| Crystal | Symmetry | Method | Result |
|---|---|---|---|
| Pd12Mg3Te | P4/mmm, tetragonal | r2SCAN meta-GGA | number of electrons in occupied 4d states per Pd atom 9.4; EF-referenced center of mass of the occupied Pd 4d partial DOS -2.60 eV; number of electrons in occupied 5s states per Te atom 1.8; EF-referenced center of mass of the occupied Te 5s partial DOS -12.34 eV; number of electrons in occupied 5p states per Te atom 3.8; EF-referenced center of mass of the occupied Te 5p partial DOS -5.47 eV |
| C8H12O2S | P21 | r2SCAN+rVV10 | number of electrons in occupied 2p states per C atom 3.0; occupied C 2p band centre relative to the VBM -3.67 eV; number of electrons in occupied 1s states per H atom 0.7; occupied H 1s band centre relative to the VBM -4.62 eV; number of electrons in occupied 2p states per O atom 4.8; occupied O 2p band centre relative to the VBM -2.51 eV |